formula & symmetry & case & method & ΔE vs. the undeformed cell [meV atom⁻¹] & average in-plane stress (σ_xx + σ_yy)/2 (tensile > 0) [GPa] \\
\hline
InCd2AgS4 & #121 & biaxially strained by -4.5% in the (001) plane & PBEsol & 15.90 & -2.392 \\